Calculated properties

formula, space group, system, theory, Seebeck coefficient at 300 K (doping 1e+18 per cm³) [μV/K], Seebeck coefficient at 300 K (doping 1e+19 per cm³) [μV/K], Seebeck coefficient at 300 K (doping 1e+20 per cm³) [μV/K], Seebeck coefficient at 300 K (doping 1e+21 per cm³) [μV/K]
CuH₁₀C₁₀P₂O₂I, C2, holes, r²SCAN + spin-orbit coupling, 627, 429, 229, 21